DFT results

Task: estimate the PET-OMat-S (machine-learned potential) result for an In dopant on a Sn site (InSn) in triclinic Pb8Sn2S5Se5 (P-1, triclinic) (1 of 4 replaced).
Answer: substitution energy 0.17 eV

Task: estimate the DFT-LDA result for an Al dopant on a Ga site (AlGa) in monoclinic AgCd2GaS2Se2 (Pm, monoclinic) (1 of 4 replaced) (remark: doubtful: it includes the strain energy of another functional's geometry).
Answer: substitution energy -0.82 eV

Task: estimate the MACE-MPA-0 (machine-learned potential) result for a Sb dopant on a Si site (SbSi) in tetragonal zirconium silicide Zr2Si (I4/mcm, tetragonal) (1 of 8 replaced).
Answer: substitution energy 0.81 eV

Q: What does r2SCAN meta-GGA give for tetragonal intermetallic Ti5Fe4Ga (101) (P4/mmm, tetragonal) (d_slab = 5.7 Å)?
A: The density of states within about 0.2 eV of the Fermi level is 0.835 states/eV per atom.

Task: estimate the r2SCAN+rVV10 result for a neutral Mg-on-Ga antisite defect (MgGa) (site 1 of 2) in tetragonal intermetallic MgZrGa6 (P4/mmm, tetragonal) (periodic cell with 32 atoms).
Answer: density of states within about 0.4 eV of the Fermi level 0.332 states/eV per atom

Q: What does rSCAN give for a N dopant on a C site (NC) (site 3 of 8) in trigonal Ta3Si5C8 (P3m1, trigonal) (N doping level: 12.5%)?
A: The density of states within about 0.4 eV of the Fermi level is 0.303 states/eV per atom.

Task: estimate the HSE06 hybrid DFT result for a neutral Bi-on-Mg antisite defect (BiMg) in monoclinic intermetallic MgBi2 (C2/m, monoclinic) (supercell of 36 atoms, under bismuth-rich conditions) (remark: doubtful: it includes the strain energy of another functional's geometry).
Answer: formation energy 0.61 eV

Task: estimate the SOGGA result for the neutral Sc self-interstitial (Sc_{i}) in orthorhombic scandium platinum germanide ScPtGe (Pnma, orthorhombic) (periodic cell with 24 atoms) (remark: doubtful: the cell, or its vacuum, may be too small for this result).
Answer: density of states within about 0.4 eV of the Fermi level 0.407 states/eV per atom

Q: What does rMS-RPBEl give for Si substituting for Sn in stannite Cu2HgSnSe4 (I-42m) (1 in 5) (remark: doubtful: it includes the strain energy of another functional's geometry)?
A: The substitution energy is 0.01 eV.

Q: What does GGA-PBEsol give for a neutral Te interstitial in Ba2GeTe5 (Cm) (32-atom cell)?
A: The density of states within about 0.4 eV of the Fermi level is 0.217 states/eV per atom.

Task: estimate the r2SCAN+D3(BJ)-ATM+SOC result for orthorhombic hafnium titanium molybdenum nitride Hf2TiMoN2 (010) (Amm2, orthorhombic) (d_slab = 14.9 Å).
Answer: work function 3.79 eV

Q: What does HSE06 hybrid DFT give for a neutral Sn-on-Al antisite defect (SnAl) (4-fold site) in tetragonal intermetallic BaAl2Sn2 (P4/nmm, tetragonal) (pure-element reservoirs, 30-atom supercell) (remark: doubtful: it includes the strain energy of another functional's geometry)?
A: The formation energy is 0.11 eV.